Computed values

compound & space group & system & functional & remark & result & measured \\
\hline
CaZr2Ag2 & I4/mmm & on the lattice of CaZr2Pt2 & rev-vdW-DF2 & - & DOS within ~0.2 eV of E$_F$ 1.432 states/eV per atom & - \\
PdCu$_2$In & P4/mmm & - & HSE & - & DOS within ~0.2 eV of E$_F$ 0.285 states/eV per atom; avg. Fermi velocity v$_F$ 10.55 10⁵ m/s & - \\
GaAl$_3$N$_2$As$_2$ & P3m1 & at the lattice parameters of GaAl$_3$N$_2$P$_2$ & TM & - & DOS within ~0.2 eV of E$_F$ 0.080 states/eV per atom & - \\
γ-titanium monoaluminide & P4/mmm & - & HSE & - & DOS within ~0.2 eV of E$_F$ 0.552 states/eV per atom; avg. Fermi velocity v$_F$ 5.437 10⁵ m/s & - \\
Ti$_2$AgAl$_3$ & P3m1 & - & DFT-LDA & - & DOS within ~0.2 eV of E$_F$ 0.736 states/eV per atom & - \\
LaPtTe & P$\bar{6}$m2 & - & AM05+SOC & - & DOS within ~0.2 eV of E$_F$ 0.720 states/eV per atom; avg. Fermi velocity v$_F$ 3.649 10⁵ m/s & - \\
Mo2Cr3Fe & R-3m & - & DFT-LDA & - & DOS within ~0.2 eV of E$_F$ 1.423 states/eV per atom & - \\
Ta$_2$MoSi$_6$ & C222 & - & GGA-PBEsol & - & DOS within ~0.2 eV of E$_F$ 0.322 states/eV per atom; Voigt–Reuss–Hill shear modulus 153.4 GPa; Young's modulus (Voigt–Reuss–Hill average) 367.8 GPa; Poisson's ratio (Voigt–Reuss–Hill average) 0.199; longitudinal wave velocity of the polycrystalline aggregate 7.018 km/s; speed of sound (shear waves, polycrystal) 4.304 km/s & - \\
V$_4$RhAu$_3$ & I4/mmm & at the lattice parameters of Ta$_4$RhAu$_3$ & r²SCAN & doubtful: the cells may be in different spin or electronic states, so their differences needn't come from the stated change & DOS within ~0.2 eV of E$_F$ 0.798 states/eV per atom & - \\
RhPt2Zn & I-4m2 & - & TM & - & DOS within ~0.2 eV of E$_F$ 1.235 states/eV per atom; avg. Fermi velocity v$_F$ 2.136 10⁵ m/s & - \\
Nb$_2$BSb & P6$_3$/mmc & - & WC & - & DOS within ~0.2 eV of E$_F$ 0.358 states/eV per atom & - \\
NiAs-type niobium(II) sulfide & - & - & OFR2 & - & DOS within ~0.2 eV of E$_F$ 0.685 states/eV per atom; avg. Fermi velocity v$_F$ 5.340 10⁵ m/s & - \\
RhCuAl$_3$ & I4mm & at the lattice parameters of AgCuAl$_3$ & HSE & - & DOS within ~0.2 eV of E$_F$ 0.300 states/eV per atom & - \\
Mg$_2$CoZn$_2$Ag & C2/m & - & GGA-PBEsol & - & DOS within ~0.2 eV of E$_F$ 0.436 states/eV per atom; Voigt–Reuss–Hill shear modulus 48.19 GPa; Young's modulus (Voigt–Reuss–Hill average) 124.2 GPa; Poisson's ratio (Voigt–Reuss–Hill average) 0.288; longitudinal wave velocity of the polycrystalline aggregate 5.110 km/s; speed of sound (shear waves, polycrystal) 2.787 km/s & - \\
Ti$_2$Co$_3$Al & P4/mmm & - & PBEsol+SOC & - & DOS within ~0.2 eV of E$_F$ 0.772 states/eV per atom; maximum site-projected spin moment 0.875 μ_B; largest orbital moment magnitude on any atom 0.028 μ_B & - \\
isoferroplatinum (FePt$_3$) & - & +0.8% equibiaxial strain in (001) & MVS & not the ground state & DOS within ~0.2 eV of E$_F$ 0.593 states/eV per atom; avg. Fermi velocity v$_F$ 4.530 10⁵ m/s; spin polarization P close to the Fermi level -54.09 %; maximum site-projected spin moment 3.520 μ_B & unstrained FePt3 (Cu3Au type, Pm-3m): ordered moment = 3.3 μB (for Fe, atomically ordered, neutron diffraction) \\
CuRh$_3$ & I4/mmm & at the lattice parameters of IrRh$_3$ & r2SCAN+rVV10 & - & DOS within ~0.2 eV of E$_F$ 1.180 states/eV per atom; avg. Fermi velocity v$_F$ 3.177 10⁵ m/s & - \\
RhCu$_3$ & Pmmm & at the lattice parameters of AuCu$_3$ & SCAN & doubtful: the cells may be in different spin or electronic states, so their differences needn't come from the stated change & DOS within ~0.2 eV of E$_F$ 0.688 states/eV per atom; avg. Fermi velocity v$_F$ 3.883 10⁵ m/s & - \\
BaSrZn$_2$Ge$_2$ & P$\bar{3}$m1 & - & r²SCAN & - & DOS within ~0.2 eV of E$_F$ 0.191 states/eV per atom; orientationally averaged unscreened plasma frequency 1.738 eV; basal-plane Drude plasma energy ħω_p 2.025 eV; mean ρ$_0$ × λ over crystal directions 75.91 10⁻¹⁶ Ω m²; basal-plane ρλ 59.27 10⁻¹⁶ Ω m² & - \\
Hf$_2$NbTiN$_2$ & Amm2 & - & OFR2 & - & DOS within ~0.2 eV of E$_F$ 0.423 states/eV per atom & - \\
MgCo3Al2 & P4/mmm & - & HISS & - & DOS within ~0.2 eV of E$_F$ 0.193 states/eV per atom & - \\
HgCu4 & I4/m & -1% uniaxial strain along [110] & optB88-vdW & - & DOS within ~0.2 eV of E$_F$ 0.272 states/eV per atom & - \\
NbVRuC & P-3m1 & - & rMS-RPBEl & - & DOS within ~0.2 eV of E$_F$ 0.725 states/eV per atom & - \\
Ti$_2$GeC & R3m & - & r2SCAN+SOC & - & DOS within ~0.2 eV of E$_F$ 0.437 states/eV per atom; avg. Fermi velocity v$_F$ 4.652 10⁵ m/s & - \\